First-principles data

Within DFT-r2SCAN, an In atom (bonded to 5 O at 2.11 to 2.23 Å) in amorphous indium gallium zinc oxide with an atomic ratio of In:Ga:Zn = 1:4:1 (defect-free quenched configuration #4) (remark: such values missed their lab check, which had only other elements; a learned potential made the glass) is found to have a ¹¹⁵In quadrupolar coupling constant C_Q of -149 MHz and an EFG asymmetry parameter η of 0.78.

An In atom (bonded to 6 O at 2.07 to 2.43 Å) in amorphous-phase In$_{2}$O$_{3}$ (defect-free quenched configuration #6) was studied in HSE06 on r2SCAN geometries (remark: such values missed their lab check, which had only other elements; a learned potential made the glass), where its ¹¹⁵In quadrupolar coupling constant C_Q equals -364 MHz.

An In atom (bonded to 6 O; 3.86 Å from the defect) at interstitial H (charge -1; as H on metal; nearest metals In at 1.8 Å, In at 2.0 Å, Ga at 2.9 Å, In at 3.1 Å and In at 3.3 Å) in amorphous In-Ga-O with In:Ga = 3:1 was studied in HSE06 on r2SCAN geometries (remark: such values missed their lab check, which had only other elements; a learned potential made the glass; usually not the lowest form at this charge), where its ¹¹⁵In quadrupolar coupling constant C_Q equals -150 MHz.

Within HSE06 on r2SCAN geometries, an In atom (bonded to 5 O; 3.66 Å from the defect) at an O vacancy with one H 3.7 Å away (charge -1; as H on metal; the missing O was bonded to 3 In; the metals nearest to the vacant site are In at 1.9 Å, In at 2.0 Å, In at 2.4 Å, In at 2.7 Å and Zn at 4.0 Å) in amorphous In-Zn oxide (In:Zn = 5:1) (remark: such values missed their lab check, which had only other elements; a learned potential made the glass; the structure isn't a minimum in HSE06; it may ionize in a larger cell; metals trap two of the electrons, and in HSE06 such forms are almost never as stable as charge +1) is found to have a ¹¹⁵In quadrupolar coupling constant C_Q of -232 MHz.

An In atom (with a share of the trapped electrons; neighbours O at 2.13, 2.13 and 2.18 Å; nearest metal Ga at 2.60 Å; 2.73 Å from the defect) at interstitial H (charge -1; as a hydroxyl; nearest metals In at 2.7 Å, In at 2.7 Å, In at 2.7 Å, In at 2.8 Å and Ga at 3.1 Å) in amorphous indium gallium zinc oxide with an atomic ratio of In:Ga:Zn = 3:1:1 was studied in LAK on r2SCAN geometries (remark: such values missed their lab check, which had only other elements; a learned potential made the glass; metals trap two of the electrons, and in HSE06 such forms are almost never as stable as charge +1; includes a lasting rearrangement of the glass), where its ¹¹⁵In quadrupolar coupling constant C_Q equals -426 MHz and its EFG asymmetry parameter η equals 0.24.

Within LAK on r2SCAN geometries, an In atom (bonded to 6 O; 3.93 Å from the defect) at interstitial H (charge -1; as a hydroxyl; nearest metals Ga at 2.4 Å, Ga at 2.5 Å, Zn at 2.5 Å, In at 2.7 Å and In at 2.7 Å) in amorphous indium gallium zinc oxide with an atomic ratio of In:Ga:Zn = 3:2:1 (remark: such values missed their lab check, which had only other elements; a learned potential made the glass; it may ionize in a larger cell; metals trap two of the electrons, and in HSE06 such forms are almost never as stable as charge +1) is found to have a ¹¹⁵In quadrupolar coupling constant C_Q of 107 MHz.

Within HSE06 on r2SCAN geometries, an In atom (neighbours O at 2.13, 2.15, 2.16, 2.16 and 2.22 Å; H at 2.01 Å; nearest metal In at 3.19 Å; 2.01 Å from the defect) at an O vacancy holding one H (charge -1; as H on metal; the missing O was bonded to 3 In; nearest metals In at 2.0 Å, In at 2.1 Å, In at 2.3 Å, In at 3.1 Å and In at 3.3 Å) in amorphous indium gallium zinc oxide with an atomic ratio of In:Ga:Zn = 4:1:1 (remark: such values missed their lab check, which had only other elements; a learned potential made the glass; metals trap two of the electrons, and in HSE06 such forms are almost never as stable as charge +1; includes a lasting rearrangement of the glass) is found to have a ¹¹⁵In quadrupolar coupling constant C_Q of -97 MHz and an EFG asymmetry parameter η of 0.64.

Within LAK on r2SCAN geometries, an In atom (with a share of the trapped electrons; neighbours O at 2.14, 2.18, 2.20 and 2.51 Å; nearest metal Ga at 2.67 Å; 1.65 Å from the defect) at an O vacancy (charge 0; the missing O was bonded to 1 In and 2 Ga; nearest metals Ga at 1.5 Å, In at 1.6 Å, Ga at 2.6 Å, Ga at 3.3 Å and In at 3.4 Å) in amorphous In-Ga-O with In:Ga = 1:1 (remark: such values missed their lab check, which had only other elements; a learned potential made the glass) is found to have a ¹¹⁵In quadrupolar coupling constant C_Q of -292 MHz and an EFG asymmetry parameter η of 0.83.

An In atom (bonded to 5 O; 3.79 Å from the defect) at an O vacancy with one H 3.1 Å away (charge -1; as H on metal; the missing O was bonded to 4 In; the metals nearest to the vacant site are In at 1.7 Å, In at 1.9 Å, In at 2.2 Å, In at 3.1 Å and In at 3.7 Å) in amorphous In-Ga-Zn oxide (In:Ga:Zn = 10:1:1) was studied in LAK on r2SCAN geometries (remark: such values missed their lab check, which had only other elements; a learned potential made the glass; it may ionize in a larger cell; metals trap two of the electrons, and in HSE06 such forms are almost never as stable as charge +1), where its ¹¹⁵In quadrupolar coupling constant C_Q equals 186 MHz.

An In atom (bonded to 5 O; to 6 O without the defect; 2.48 Å from the defect) at an O vacancy (charge 0; the missing O was bonded to 3 In; nearest metals In at 1.7 Å, In at 2.3 Å, In at 2.5 Å, In at 3.0 Å and In at 3.2 Å) in amorphous In-Zn oxide (In:Zn = 2:1) was studied in LAK on r2SCAN geometries (remark: such values missed their lab check, which had only other elements; a learned potential made the glass; the structure isn't a minimum in HSE06), where its ¹¹⁵In quadrupolar coupling constant C_Q equals -300 MHz.

Within DFT-r2SCAN, an In atom (bonded to 5 O; 3.78 Å from the defect) at an O vacancy holding two H (charge 0; as two H on metals; the missing O was bonded to 1 In and 2 Ga; nearest metals Ga at 1.9 Å, Ga at 2.0 Å, In at 2.5 Å, In at 3.1 Å and In at 3.3 Å) in amorphous In-Ga-O with In:Ga = 2:1 (remark: such values missed their lab check, which had only other elements; a learned potential made the glass) is found to have a ¹¹⁵In quadrupolar coupling constant C_Q of 301 MHz and an EFG asymmetry parameter η of 0.47.

Within LAK on r2SCAN geometries, an In atom (bonded to 5 O; to 6 O without the defect; 3.44 Å from the defect) at an O vacancy with one H 2.0 Å away (charge -1; as H on metal; the missing O was bonded to 1 In, 1 Ga and 1 Zn; the metals nearest to the vacant site are Zn at 1.6 Å, Ga at 1.7 Å, In at 2.3 Å, Zn at 3.4 Å and In at 3.4 Å) in amorphous In-Ga-Zn oxide (In:Ga:Zn = 5:1:6) (remark: such values missed their lab check, which had only other elements; a learned potential made the glass; it may ionize in a larger cell; metals trap two of the electrons, and in HSE06 such forms are almost never as stable as charge +1) is found to have a ¹¹⁵In quadrupolar coupling constant C_Q of -265 MHz.

Within DFT-r2SCAN, an In atom (bonded to 6 O at 2.10 to 2.32 Å) in amorphous indium gallium zinc oxide with an atomic ratio of In:Ga:Zn = 1:2:1 (defect-free quenched configuration #5) (remark: such values missed their lab check, which had only other elements; a learned potential made the glass) is found to have a ¹¹⁵In quadrupolar coupling constant C_Q of 229 MHz and an EFG asymmetry parameter η of 0.29.

Within HSE06 on r2SCAN geometries, an In atom (bonded to 5 O at 2.08 to 2.23 Å) in amorphous indium gallium zinc oxide with an atomic ratio of In:Ga:Zn = 1:1:2 (defect-free quenched configuration #8) (remark: such values missed their lab check, which had only other elements; a learned potential made the glass) is found to have a ¹¹⁵In quadrupolar coupling constant C_Q of -245 MHz.

Within HSE06 on r2SCAN geometries, an In atom (with a share of the trapped electrons; neighbours O at 2.09, 2.12, 2.19 and 2.22 Å; nearest metal In at 2.87 Å; 4.29 Å from the defect) at interstitial H (charge -1; as a hydroxyl; nearest metals Zn at 2.5 Å, In at 2.8 Å, In at 3.0 Å, In at 3.1 Å and Zn at 3.2 Å) in amorphous indium gallium zinc oxide with an atomic ratio of In:Ga:Zn = 2:1:2 (remark: such values missed their lab check, which had only other elements; a learned potential made the glass; metals trap two of the electrons, and in HSE06 such forms are almost never as stable as charge +1) is found to have a ¹¹⁵In quadrupolar coupling constant C_Q of 128 MHz and an EFG asymmetry parameter η of 0.24.

An In atom (with a share of the trapped electrons; neighbours O at 2.12, 2.17, 2.19 and 2.29 Å; nearest metal In at 2.88 Å; 2.2 Å from the defect) at an O vacancy holding one H (charge -1; as H on metal; the missing O was bonded to 2 In and 1 Zn; nearest metals Zn at 1.9 Å, In at 2.1 Å, In at 2.2 Å, Zn at 2.6 Å and Zn at 2.9 Å) in amorphous In-Zn-O with In:Zn = 1:3 was studied in DFT-r2SCAN (remark: such values missed their lab check, which had only other elements; a learned potential made the glass; it may ionize in a larger cell; metals trap two of the electrons, and in HSE06 such forms are almost never as stable as charge +1), where its ¹¹⁵In quadrupolar coupling constant C_Q equals 166 MHz and its EFG asymmetry parameter η equals 0.61.

Within LAK on r2SCAN geometries, an In atom (bonded to 5 O; to 6 O without the defect; 3.88 Å from the defect) at interstitial H (charge +1; as a hydroxyl; nearest metals Zn at 2.5 Å, Zn at 2.5 Å, Zn at 2.7 Å, Zn at 2.7 Å and In at 2.8 Å) in amorphous In-Zn oxide (In:Zn = 1:2) (remark: such values missed their lab check, which had only other elements; a learned potential made the glass) is found to have a ¹¹⁵In quadrupolar coupling constant C_Q of 217 MHz.

Within HSE06 on r2SCAN geometries, an In atom (bonded to 6 O; 3.19 Å from the defect) at interstitial H (charge +1; as a hydroxyl; nearest metals Zn at 2.5 Å, Zn at 2.5 Å, Zn at 2.6 Å, In at 2.7 Å and In at 3.2 Å) in amorphous indium gallium zinc oxide with an atomic ratio of In:Ga:Zn = 2:1:3 (remark: such values missed their lab check, which had only other elements; a learned potential made the glass; includes a lasting rearrangement of the glass) is found to have a ¹¹⁵In quadrupolar coupling constant C_Q of 278 MHz.

An In atom (with a share of the trapped electrons; neighbours O at 2.12, 2.13, 2.13 and 2.51 Å; nearest metal Ga at 2.53 Å; 3.01 Å from the defect) at interstitial H (charge -1; as a hydroxyl; nearest metals Ga at 2.2 Å, Ga at 2.4 Å, In at 2.7 Å, In at 3.0 Å and Ga at 3.2 Å) in amorphous In-Ga oxide (In:Ga = 1:5) was studied in HSE06 on r2SCAN geometries (remark: such values missed their lab check, which had only other elements; a learned potential made the glass; metals trap two of the electrons, and in HSE06 such forms are almost never as stable as charge +1; includes a lasting rearrangement of the glass), where its ¹¹⁵In quadrupolar coupling constant C_Q equals -307 MHz and its EFG asymmetry parameter η equals 0.23.

An In atom (with a share of the trapped electrons; neighbours O at 2.14, 2.18 and 2.33 Å; nearest metal Zn at 2.70 Å; 1.86 Å from the defect) at an O vacancy holding one H (charge -1; as H on metal; the missing O was bonded to 1 In, 1 Ga and 1 Zn; nearest metals Zn at 1.7 Å, In at 1.9 Å, Ga at 2.3 Å, Ga at 2.6 Å and Ga at 3.1 Å) in amorphous-phase InGaZnO$_{4}$ was studied in HSE06 on r2SCAN geometries (remark: such values missed their lab check, which had only other elements; a learned potential made the glass; it may ionize in a larger cell; metals trap two of the electrons, and in HSE06 such forms are almost never as stable as charge +1), where its ¹¹⁵In quadrupolar coupling constant C_Q equals -373 MHz and its EFG asymmetry parameter η equals 0.68.